MnPtPdNi (space group Pmmm) by GGA-PBEsol → DOS within ~0.4 eV of E_F 0.936 states/eV per atom, spin polarisation of the electronic states near the Fermi level 12.76 %, largest single-site spin moment (m_max) 3.493 Bohr magnetons
orthorhombic NiPdCoFe (space group Pmmm, no. 47) by LDA (VWN) → DOS within ~0.4 eV of E_F 0.888 states/eV per atom, spin polarisation of the electronic states near the Fermi level -48.62 %, largest single-site spin moment (m_max) 2.823 Bohr magnetons
hexagonal ordered NiSb0.5As0.5 (space group P-6m2, no. 187) by GGA-PBEsol → DOS within ~0.4 eV of E_F 0.542 states/eV per atom
tetragonal ordered Al0.5In0.5BSb2 (space group P-4m2, no. 115), 1/1 superlattice by r2SCAN+D4 → DOS within ~0.4 eV of E_F 0.097 states/eV per atom